Simulation summary

amorphous In-Ga-Zn oxide (In:Ga:Zn = 2:3:1), O atom (bonded to 2 Ga and 1 Zn; 3.32 Å from the defect) at an O vacancy (charge 0; the missing O was bonded to 1 In and 2 Ga; nearest metals In at 1.4 Å, Ga at 2.0 Å, Ga at 2.5 Å, Zn at 3.5 Å and Ga at 3.5 Å) by DFT (r2SCAN) (remark: not checked against measurements; a learned potential made the glass; with the core hole its sign may differ) => initial-state O 1s core-level binding energy shift relative to the O average in the defect-free film -0.30 eV, change in the atom's initial-state O 1s binding energy on introducing the defect 0.05 eV
a-InGaZnO4 at a low density of 4.75 g/cm³, O atom (bonded to 2 Ga and 1 Zn; 2.95 Å from the defect) at interstitial H (charge -1; as H on metal; nearest metals In at 1.8 Å, Ga at 3.0 Å, Ga at 3.0 Å, In at 3.0 Å and Zn at 3.1 Å) by DFT (r2SCAN) (remark: not checked against measurements; a learned potential made the glass; usually not the lowest form at this charge; without the cell's charged background, about 0.2 eV higher per unit of positive charge; with the core hole its sign may differ) => initial-state O 1s core-level binding energy shift relative to the O average in the defect-free film 0.35 eV, change in the atom's initial-state O 1s binding energy on introducing the defect -0.13 eV
amorphous In-Zn-O with In:Zn = 1:3, O atom (bonded to 2 In and 1 Zn; to 3 In and 1 Zn without the defect; 2.44 Å from the defect) at an O vacancy holding one H (charge +1; as H on metal; the missing O was bonded to 2 In and 1 Zn; nearest metals Zn at 1.8 Å, In at 2.1 Å, Zn at 2.7 Å, In at 2.7 Å and Zn at 2.9 Å) by DFT (r2SCAN) (remark: not checked against measurements; a learned potential made the glass; includes a lasting rearrangement of the glass; without the cell's charged background, about 0.2 eV higher per unit of positive charge; with the core hole its sign may differ) => initial-state O 1s core-level binding energy shift relative to the O average in the defect-free film -0.64 eV, change in the atom's initial-state O 1s binding energy on introducing the defect -0.38 eV
non-crystalline In–Ga–Zn oxide with [In]:[Ga]:[Zn] = 3:1:2, O atom (bonded to 2 In and 2 Zn; 3.69 Å from the defect) at an O vacancy (charge +2; the missing O was bonded to 2 In, 1 Ga and 1 Zn; nearest metals In at 2.1 Å, In at 2.3 Å, Ga at 2.4 Å, Zn at 2.9 Å and Ga at 3.3 Å) by DFT (r2SCAN) (remark: not checked against measurements; a learned potential made the glass; includes a lasting rearrangement of the glass; without the cell's charged background, about 0.2 eV higher per unit of positive charge; with the core hole its sign may differ) => initial-state O 1s core-level binding energy shift relative to the O average in the defect-free film 0.04 eV, change in the atom's initial-state O 1s binding energy on introducing the defect -0.34 eV
amorphous In2O3 (a-In2O3), O atom (bonded to 4 In; 3.53 Å from the defect) at an O vacancy (charge 0; the missing O was bonded to 4 In; nearest metals In at 1.6 Å, In at 2.1 Å, In at 2.1 Å and In at 2.7 Å) by DFT (r2SCAN) (remark: not checked against measurements; a learned potential made the glass; it may ionize in a larger cell; with the core hole its sign may differ) => initial-state O 1s core-level binding energy shift relative to the O average in the defect-free film 0.47 eV, change in the atom's initial-state O 1s binding energy on introducing the defect -0.33 eV
non-crystalline In–Ga–Zn oxide with [In]:[Ga]:[Zn] = 1:2:1, O atom (bonded to 3 Ga; 3.82 Å from the defect) at an O vacancy (charge +2; the missing O was bonded to 3 Ga; nearest metals Ga at 2.5 Å, Ga at 2.6 Å, Ga at 2.8 Å, Zn at 3.5 Å and Ga at 3.6 Å) by DFT (r2SCAN) (remark: not checked against measurements; a learned potential made the glass; includes a lasting rearrangement of the glass; without the cell's charged background, about 0.2 eV higher per unit of positive charge; with the core hole its sign may differ) => initial-state O 1s core-level binding energy shift relative to the O average in the defect-free film 0.17 eV, change in the atom's initial-state O 1s binding energy on introducing the defect -0.30 eV
non-crystalline In–Ga–Zn oxide with [In]:[Ga]:[Zn] = 1:1:4, O atom (bonded to 1 Ga and 2 Zn; 3.66 Å from the defect) at interstitial H (charge -1; as a hydroxyl; nearest metals Ga at 2.5 Å, Zn at 2.7 Å, In at 2.8 Å, Ga at 3.4 Å and Zn at 3.6 Å) by DFT (r2SCAN) (remark: not checked against measurements; a learned potential made the glass; metals trap two of the electrons, and in HSE06 such forms are almost never as stable as charge +1; includes a lasting rearrangement of the glass; without the cell's charged background, about 0.2 eV higher per unit of positive charge; with the core hole its sign may differ) => initial-state O 1s core-level binding energy shift relative to the O average in the defect-free film -0.18 eV, change in the atom's initial-state O 1s binding energy on introducing the defect 0.08 eV
amorphous Ga2O3 (a-Ga2O3), O atom (bonded to 3 Ga; 3.24 Å from the defect) at interstitial H (charge +1; as a hydroxyl; nearest metals Ga at 2.4 Å, Ga at 2.5 Å, Ga at 2.5 Å, Ga at 2.7 Å and Ga at 2.8 Å) by DFT (r2SCAN) (remark: not checked against measurements; a learned potential made the glass; without the cell's charged background, about 0.2 eV higher per unit of positive charge; with the core hole its sign may differ) => initial-state O 1s core-level binding energy shift relative to the O average in the defect-free film 0.87 eV, change in the atom's initial-state O 1s binding energy on introducing the defect 0.13 eV
non-crystalline In–Ga–Zn oxide with [In]:[Ga]:[Zn] = 2:1:2, O atom (bonded to 3 In; 1.64 Å from the defect) at interstitial H (charge +1; as a hydroxyl; nearest metals In at 2.6 Å, Zn at 2.7 Å, In at 2.7 Å, In at 2.7 Å and In at 2.8 Å) by DFT (r2SCAN) (remark: not checked against measurements; a learned potential made the glass; without the cell's charged background, about 0.2 eV higher per unit of positive charge; with the core hole its sign may differ) => initial-state O 1s core-level binding energy shift relative to the O average in the defect-free film 0.45 eV, change in the atom's initial-state O 1s binding energy on introducing the defect 0.35 eV
non-crystalline In–Ga–Zn oxide with [In]:[Ga]:[Zn] = 5:1:6, O atom (bonded to 4 Zn; 2.66 Å from the defect) at an O vacancy holding one H (charge +1; as H on metal; the missing O was bonded to 1 In, 1 Ga and 2 Zn; nearest metals Ga at 1.8 Å, Zn at 2.0 Å, In at 2.1 Å, Zn at 2.7 Å and Zn at 3.0 Å) by DFT (r2SCAN) (remark: not checked against measurements; a learned potential made the glass; without the cell's charged background, about 0.2 eV higher per unit of positive charge; with the core hole its sign may differ) => initial-state O 1s core-level binding energy shift relative to the O average in the defect-free film 0.41 eV, change in the atom's initial-state O 1s binding energy on introducing the defect 0.57 eV
non-crystalline In–Ga–Zn oxide with [In]:[Ga]:[Zn] = 2:1:1, O atom (bonded to 4 In; 2.72 Å from the defect) at interstitial H (charge -1; as H on metal; nearest metals Zn at 1.6 Å, In at 2.0 Å, In at 2.4 Å, Zn at 2.8 Å and Ga at 3.7 Å) by DFT (r2SCAN) (remark: not checked against measurements; a learned potential made the glass; usually not the lowest form at this charge; includes a lasting rearrangement of the glass; without the cell's charged background, about 0.2 eV higher per unit of positive charge; with the core hole its sign may differ) => initial-state O 1s core-level binding energy shift relative to the O average in the defect-free film 0.32 eV, change in the atom's initial-state O 1s binding energy on introducing the defect 0.18 eV
amorphous In-Ga-O with In:Ga = 3:1, O atom (bonded to 1 In and 2 Ga; 3.42 Å from the defect) at interstitial H (charge +1; as a hydroxyl; nearest metals In at 2.7 Å, In at 2.8 Å, In at 2.8 Å, Ga at 3.0 Å and In at 3.2 Å) by DFT (r2SCAN) (remark: not checked against measurements; a learned potential made the glass; includes a lasting rearrangement of the glass; without the cell's charged background, about 0.2 eV higher per unit of positive charge; with the core hole its sign may differ) => initial-state O 1s core-level binding energy shift relative to the O average in the defect-free film 0.22 eV, change in the atom's initial-state O 1s binding energy on introducing the defect 0.04 eV
non-crystalline In–Ga–Zn oxide with [In]:[Ga]:[Zn] = 3:1:1, O atom (bonded to 1 In and 2 Ga; 3.94 Å from the defect) at interstitial H (charge +1; as a hydroxyl; nearest metals In at 2.5 Å, In at 2.8 Å, In at 2.9 Å, In at 3.1 Å and In at 3.1 Å) by DFT (r2SCAN) (remark: not checked against measurements; a learned potential made the glass; without the cell's charged background, about 0.2 eV higher per unit of positive charge; with the core hole its sign may differ) => initial-state O 1s core-level binding energy shift relative to the O average in the defect-free film 0.48 eV, change in the atom's initial-state O 1s binding energy on introducing the defect 0.44 eV
non-crystalline In–Ga–Zn oxide with [In]:[Ga]:[Zn] = 5:1:3, O atom (bonded to 3 In and 1 Zn; 2.51 Å from the defect) at interstitial H (charge -1; as a hydroxyl; nearest metals In at 2.4 Å, In at 2.6 Å, In at 2.6 Å, Ga at 2.7 Å and In at 3.0 Å) by DFT (r2SCAN) (remark: not checked against measurements; a learned potential made the glass; the structure isn't a minimum in HSE06; it may ionize in a larger cell; metals trap two of the electrons, and in HSE06 such forms are almost never as stable as charge +1; without the cell's charged background, about 0.2 eV higher per unit of positive charge; with the core hole its sign may differ) => initial-state O 1s core-level binding energy shift relative to the O average in the defect-free film -0.11 eV, change in the atom's initial-state O 1s binding energy on introducing the defect -0.04 eV
non-crystalline In–Ga–Zn oxide with [In]:[Ga]:[Zn] = 4:1:1, O atom (bonded to 3 In and 1 Zn; 3.56 Å from the defect) at interstitial H (charge -1; as a hydroxyl; nearest metals In at 2.5 Å, Zn at 2.6 Å, In at 2.7 Å, In at 2.7 Å and In at 3.0 Å) by DFT (r2SCAN) (remark: not checked against measurements; a learned potential made the glass; it may ionize in a larger cell; metals trap two of the electrons, and in HSE06 such forms are almost never as stable as charge +1; without the cell's charged background, about 0.2 eV higher per unit of positive charge; with the core hole its sign may differ) => initial-state O 1s core-level binding energy shift relative to the O average in the defect-free film -0.10 eV, change in the atom's initial-state O 1s binding energy on introducing the defect -0.17 eV
amorphous In-Ga-O with In:Ga = 1:1, O atom (bonded to 2 In and 2 Ga; 3.56 Å from the defect) at interstitial H (charge -1; as a hydroxyl; nearest metals Ga at 2.4 Å, Ga at 2.4 Å, Ga at 2.6 Å, In at 2.9 Å and In at 3.1 Å) by DFT (r2SCAN) (remark: not checked against measurements; a learned potential made the glass; it may ionize in a larger cell; metals trap two of the electrons, and in HSE06 such forms are almost never as stable as charge +1; includes a lasting rearrangement of the glass; without the cell's charged background, about 0.2 eV higher per unit of positive charge; with the core hole its sign may differ) => initial-state O 1s core-level binding energy shift relative to the O average in the defect-free film 0.56 eV, change in the atom's initial-state O 1s binding energy on introducing the defect 0.33 eV
non-crystalline In–Ga–Zn oxide with [In]:[Ga]:[Zn] = 4:2:3, O atom (bonded to 1 Ga and 2 Zn; to 1 In, 1 Ga and 1 Zn without the defect; 1.48 Å from the defect) at interstitial H (charge -1; as a hydroxyl; nearest metals Zn at 2.4 Å, Zn at 2.6 Å, Ga at 2.7 Å, In at 2.8 Å and In at 2.8 Å) by DFT (r2SCAN) (remark: not checked against measurements; a learned potential made the glass; metals trap two of the electrons, and in HSE06 such forms are almost never as stable as charge +1; without the cell's charged background, about 0.2 eV higher per unit of positive charge; with the core hole its sign may differ) => initial-state O 1s core-level binding energy shift relative to the O average in the defect-free film 0.17 eV, change in the atom's initial-state O 1s binding energy on introducing the defect 0.01 eV
non-crystalline In–Ga–Zn oxide with [In]:[Ga]:[Zn] = 1:3:2, O atom (bonded to 1 In, 1 Ga and 1 Zn; 1.78 Å from the defect) at interstitial H (charge -1; as a hydroxyl; nearest metals Ga at 2.4 Å, In at 2.7 Å, In at 2.8 Å, Ga at 3.1 Å and Zn at 3.4 Å) by DFT (r2SCAN) (remark: not checked against measurements; a learned potential made the glass; metals trap two of the electrons, and in HSE06 such forms are almost never as stable as charge +1; without the cell's charged background, about 0.2 eV higher per unit of positive charge; with the core hole its sign may differ) => initial-state O 1s core-level binding energy shift relative to the O average in the defect-free film -0.12 eV, change in the atom's initial-state O 1s binding energy on introducing the defect 0.54 eV